Computed values

crystal & system & functional & remark & transition-state energy relative to the gas-phase molecule and pristine glass [eV] \\
\hline
amorphous Al3O3N & reaction Al-O + HBr → Al-Br + H-O of one molecule with one Al-O bond, mean over 2 typical bonds & rev-vdW-DF2 on r2SCAN+rVV10 geometries & barely checked against measurements; a learned potential made the glass; probably about 0.2 eV too low, to judge by coupled cluster on molecules; the search is unsure in glasses with a metal; many such bonds gave no path; the molecule may have easier ways to react; at some sites the attacked bond doesn't fully break & 4.49 \\